First-principles data

## monoclinic GaMg2Sr8 (C2/m, monoclinic)
r2SCAN meta-GGA results
elastic stiffness C11: 25.0 GPa
elastic stiffness C12: 10.0 GPa
elastic stiffness C13: 11.2 GPa
elastic stiffness C22: 30.2 GPa
elastic stiffness C23: 11.4 GPa
elastic stiffness C33: 28.2 GPa

## TaMnB3 (Cmcm)
r2SCAN meta-GGA results
elastic stiffness C44: 216 GPa
elastic stiffness C55: 244 GPa
elastic stiffness C66: 220 GPa